Task: estimate the hybrid DFT (HSE06) result for the (100) facet of Ba2O in P4/nmm (12.6 Å film).
Answer: theoretical band gap 0.00 eV

Task: estimate the DFT-PBEsol result for the (110) facet of Pt2Au in I4/mmm (5.9 Å film).
Answer: theoretical band gap 0.00 eV

Task: estimate the optB88-vdW result for the (100) surface of SnGeO4 in I41md (9.8 Å film).
Answer: theoretical band gap 0.24 eV

Task: estimate the M06-SX result for Rb4RhO4 in C2/m.
Answer: theoretical band gap 2.89 eV